DFT results

Compound  Symmetry  Case  Functional  κL ∥ a (within one 100 nm grain) [W m-1 K-1]  Single-grain lattice thermal conductivity κl (b axis, 100 nm grain) [W m-1 K-1]  Lattice thermal conductivity along the c axis within a single 100 nm grain [W m-1 K-1]
rhombohedral BaAl2Sb2O7  R32, rhombohedral  at T = 300 K  r2SCAN meta-GGA  2.5  2.5  1.5
trigonal Sr2Bi2Te5  P-3m1, trigonal  at T = 300 K  r2SCAN+rVV10  1.7  1.7  0.53